Computed values

At the transition-state theory on optB88-vdW//r2SCAN+rVV10 (no better than guessing on published processes) level, the initial uptake of tricarbonyl(trimethylenemethane)ruthenium after the inhibitor acetic acid (100 Pa; a layer with a one-molecule gap in each cell wherever it stays) on clean (110) surface of tungsten in comparison with amorphous SiO<sub>2</sub> bearing 4.1 OH per square nanometer (partial pressure of the precursor: 10 Pa) (remark: r2SCAN+rVV10 missed its lab check on sticking probabilities; first steps on ideal surfaces, not a film's selectivity; one patch of a glass that a learned potential made; the reference surface relaxed to a lower form; the slab has a lower form; this approach missed its lab check on selectivity; uptake on W(110) is rough) shows an orders of magnitude by which uptake on W(110) is faster than on SiO<sub>2</sub> at 150 °C of -16.1.